Computed values

Calculations on PtRuW2 (space group P4/mmm, tetragonal) (cell parameters taken from W2RuNi) with r2SCAN meta-GGA yield an average Fermi velocity of 7.261 10⁵ m/s, a modulus of rigidity (Hill average) of 224.6 GPa, a polycrystalline Young's modulus (Hill) of 578.1 GPa, a c11 of 618.2 GPa, a c12 of 406.0 GPa and a c13 of 326.1 GPa.

Calculations on barium digermanide (space group P6/mmm, hexagonal) with r2SCAN meta-GGA (remark: doubtful) yield an average Fermi velocity of 5.113 10⁵ m/s.

Calculations on bismuth monotelluride (space group P6_3/mmc, hexagonal) with HSE06 hybrid DFT yield an average Fermi velocity of 5.513 10⁵ m/s.

With optB88-vdW, we obtain for omega-phase titanium (uniaxially strained by -0.5% along [0001]) an average Fermi velocity of 2.164 10⁵ m/s.

Calculations on Hf2Sn (space group I4/mmm) (+1.5% biaxial strain in the (001) plane) with WC yield an average Fermi velocity of 3.351 10⁵ m/s.

With WC, we obtain for InBi (space group P-6m2) (+2% uniaxial strain along [0001], other dimensions held) an average Fermi velocity of 9.245 10⁵ m/s.

Calculations on trinickel aluminide (space group Cmmm, orthorhombic) with optB88-vdW (remark: doubtful) yield an average Fermi velocity of 2.315 10⁵ m/s.

Calculations on boron monosulfide (space group P6_3mc, hexagonal) with r2SCAN+rVV10 (remark: doubtful) yield an average Fermi velocity of 7.435 10⁵ m/s.

With N12, we obtain for ZrSc2Cd (space group P4/mmm, tetragonal) (remark: doubtful) an average Fermi velocity of 2.153 10⁵ m/s.

With r2SCAN meta-GGA, we obtain for MoTi3 (space group I4/mmm, tetragonal) an average Fermi velocity of 2.117 10⁵ m/s and a relative total energy (Immm phase taken as zero) of 122.0 meV atom⁻¹.

Calculations on RuCrNb2 (space group Fm-3m, cubic) with PBEsol+SOC (remark: doubtful) yield an average Fermi velocity of 3.385 10⁵ m/s.

Calculations on aluminium (space group P6/mmm, hexagonal) with HSE06 hybrid DFT (remark: doubtful) yield an average Fermi velocity of 16.41 10⁵ m/s.

Calculations on HgSnSeTe (space group Amm2) with rVV10 (remark: doubtful) yield an average Fermi velocity of 8.376 10⁵ m/s.

Calculations on alpha-nickel sulphide ((0001) in-plane biaxial strain of -2.25%) with r2SCAN meta-GGA (remark: doubtful) yield an average Fermi velocity of 3.442 10⁵ m/s.

Calculations on SnCuAg2 (space group P3m1, trigonal) with DFT (PBEsol) (remark: doubtful) yield an average Fermi velocity of 9.272 10⁵ m/s.

With DFT (PBEsol), we obtain for Cu2AgSb (space group P4/mmm) (remark: doubtful) an average Fermi velocity of 9.691 10⁵ m/s.

With DFT (PBEsol), we obtain for CuPd (space group Pmmn, orthorhombic) an average Fermi velocity of 3.719 10⁵ m/s, a modulus of rigidity (Hill average) of 55.38 GPa, a polycrystalline Young's modulus (Hill) of 151.1 GPa, a VRH Poisson's ratio of 0.364, a longitudinal wave velocity of the polycrystalline aggregate of 4.899 km/s and an isotropic aggregate VS of 2.265 km/s.

Calculations on AuSbTe2 (space group Cmmm) with HSE06 hybrid DFT (remark: doubtful) yield an average Fermi velocity of 10.54 10⁵ m/s.

With SOGGA, we obtain for full-Heusler Co2FeGe ((110) biaxial strain, ε∥ = -3%, ε⊥ = 0) an average Fermi velocity of 2.078 10⁵ m/s, a degree of spin polarisation around EF of -69.45 %, a largest local spin magnetic moment μ_spin of 2.639 Bohr magnetons, a strain energy of 35.10 meV atom⁻¹ and a ⟨σ∥⟩ (tension positive) of -17.77 GPa.

With WC, we obtain for dithallium selenide (space group P-3m1, trigonal) (cell parameters taken from In2Se) (remark: doubtful) an average Fermi velocity of 7.877 10⁵ m/s.

With AM05, we obtain for neptunium (space group P4/nmm, tetragonal) (remark: doubtful) an average Fermi velocity of 2.103 10⁵ m/s.

Calculations on InHf2N (space group R-3m, rhombohedral) with WC (remark: doubtful) yield an average Fermi velocity of 4.469 10⁵ m/s.

With DFT (PBEsol), we obtain for ZnAuNi2 (space group I4/mmm, tetragonal) ((001) in-plane biaxial strain of -1.5%) an average Fermi velocity of 3.029 10⁵ m/s, a strain energy of 2.017 meV atom⁻¹ and a ⟨σ∥⟩ (tension positive) of -1.673 GPa.

Calculations on LaBi (space group P4/mmm) (on the lattice of LaSb) with N12 (remark: doubtful) yield an average Fermi velocity of 3.576 10⁵ m/s.

With DFT (PBEsol), we obtain for MnTe (space group P63/mmc) (+2% biaxial strain in the (0001) plane, other dimensions held) an average Fermi velocity of 2.999 10⁵ m/s, a largest local spin magnetic moment μ_spin of 3.855 Bohr magnetons, a strain energy of 4.745 meV atom⁻¹ and a ⟨σ∥⟩ (tension positive) of 1.902 GPa. As measured, unstrained MnTe (NiAs type, P63/mmc) has an ordered moment of 5 μB (for Mn).

With MS0, we obtain for NiFe3 (space group P4/mmm, tetragonal) (remark: doubtful) an average Fermi velocity of 3.169 10⁵ m/s.

Calculations on elemental gallium (space group R-3m, rhombohedral) with BEEF-vdW (remark: doubtful) yield an average Fermi velocity of 11.55 10⁵ m/s.

Calculations on platinum monobismuthide (space group P6_3/mmc, hexagonal) (cell parameters taken from PtSb) with AM05 (remark: doubtful) yield an average Fermi velocity of 8.876 10⁵ m/s.

With DFT (PBEsol), we obtain for IrRu (space group P-3m1, trigonal) ((0001) in-plane biaxial strain of -1%) an average Fermi velocity of 5.282 10⁵ m/s, a strain energy of 6.575 meV atom⁻¹ and a ⟨σ∥⟩ (tension positive) of -7.671 GPa.

Calculations on AgAu2Sb (space group P4/mmm, tetragonal) with DFT-LDA (remark: doubtful) yield an average Fermi velocity of 7.138 10⁵ m/s.

With DFT (PBEsol), we obtain for MgIrSrBa (space group R3m, rhombohedral) ((0001) in-plane biaxial strain of -1.2%) (remark: doubtful) an average Fermi velocity of 3.168 10⁵ m/s.

Calculations on L12 Ni3Sn (space group Pm-3m) (-1% biaxial strain in the (001) plane) with PBEsol+SOC yield an average Fermi velocity of 1.479 10⁵ m/s.